DFT results

RPBE predicts that hcp Ru (10-13)[1-210] symmetric tilt grain boundary containing Si (solute coverage of one atom per 0.67 nm²) (remark: the same calculation in r2SCAN missed its lab check) has a segregation energy from a substitutional site in bulk Ru (negative if bound) (most stable site) of -0.66 eV.